Computed values

r2SCAN run on In1 P1 [No. 136], (100) surface plane, 17.9 Å thick finished: theoretical smallest direct gap = 1.403 eV; vs measured: In1 P1 (F-43m): band gap 1.3 eV (p-type)
LDA run on Sr2HfTe4 [Pbam], (010) surface, 6.6 Å film finished: theoretical smallest direct gap = 0.558 eV
HSE06+D3 run on S3 Se1 Sn1 Zr1 [No. 31], freestanding sheet, 2-layer finished: theoretical smallest direct gap = 1.625 eV
r2SCAN+D3(BJ) run on In1 Sb1 Te3 [No. 62], freestanding sheet, 4-layer finished: theoretical smallest direct gap = 0.983 eV